Computed values

At the r²SCAN+SOC level, a (100)-oriented ZrPd2Au surface (space group I4/mmm) (film thickness 6.0 Å) shows a DOS within ~0.2 eV of E_F of 0.845 states/eV per atom. At the r²SCAN level, V3Mo (space group Immm) shows a volume of 13.8 Å³/atom. At the GGA-PBEsol level, the (10-10) surface of Mg2Ga (space group P63/mmc) (10.8 Å film) (remark: doubtful) shows a DOS within ~0.2 eV of E_F of 0.356 states/eV per atom. At the PET-OMAD-S (machine-learned potential) level, ScRhSi3 (space group Cmmm) shows a lowest zone-centre optic mode frequency (negative when imaginary) of 62.68 1/cm. According to GGA-PBEsol, N substituting for O (next to 6 Ba) in Ba3NiO5 (space group I4/mcm) (1 out of 20) has a substitution energy E_sub of 4.86 eV. According to HSE, Sb substituting for Si in HfRh4Zn2Si (space group P4/mmm) (1 in 4) has a DOS within ~0.4 eV of E_F of 0.202 states/eV per atom. Experiment gives MgTiO3 (trigonal, R-3) a formation enthalpy of -1572.6 kJ/mol (298 K). At the r²SCAN+rVV10 level, lithium niobate-type magnesium titanium trioxide shows a formation energy of -3.28 eV/atom. According to GGA-PBEsol, a (100)-oriented Ba2CrO3F surface (space group P4/nmm) (film thickness 7.9 Å) has an electron affinity of 1.51 eV. At the HSE level, a (10-11)-oriented Sc4HfN4 surface (space group R-3m) (film thickness 11.0 Å) shows a work function φ of 3.43 eV. At the HSE level, a slab cut parallel to the (010) plane of La2AgSi (film thickness ~9 Å, plane indexed on the ordered lattice, Li replacing the outermost Ag atoms) (remark: doubtful: this k-mesh is coarse for a metal) shows a work function φ of 2.84 eV. According to HSE, a neutral Cd antisite on the Mg site (site 1 of 2) in Mg2Cd2Se3Te (space group Cm) (32-atom host supercell) has a computed largest gap near E_F of 1.855 eV and a computed E_gap (HOMO-LUMO) of 1.855 eV. At the HSE level, a neutral La monovacancy (next to 1 La, 12 Rh and 3 Sr) in SrLa3Rh8 (space group R3m) (36-atom host supercell, chemical potentials taken from the elemental phases) (remark: doubtful: it includes the strain energy of another functional's geometry) shows a ΔE_f of 2.91 eV. According to r²SCAN+D3(BJ), a neutral As-on-Al antisite in In3AlAs2Sb2 (space group Fmm2) (32-atom cell) has a computed E_gap (HOMO-LUMO) of 0.051 eV. At the r²SCAN level, Te substituting for Sb (site 1 of 2) in Ga7As5Sb2 (space group Cm) (1 out of 6) shows an a of 7.140 angstrom, a b lattice parameter of 4.122 angstrom, a lattice parameter c of 23.61 angstrom, an average distance from the impurity site to the 4 nearest atoms of 2.702 angstrom and a change in cell volume per atom of 0.865 %. At the GGA-PBEsol level, neutral interstitial N in BaCeN2 (space group P63/mmc) (32-atom host supercell) shows a total magnetic moment per cell of 1 Bohr magnetons and a largest atomic spin magnetic moment of 0.090 Bohr magnetons. According to DFT-LDA, Ag substituting for Ni (site 1 of 5) in Pt2PdNi5 (space group R3m) (20% Ag substitution) has a DOS within ~0.4 eV of E_F of 1.363 states/eV per atom, a spin polarization P close to the Fermi level of -53.78 %, a total magnetic moment per cell of 3.298 Bohr magnetons and a largest atomic spin magnetic moment of 0.758 Bohr magnetons.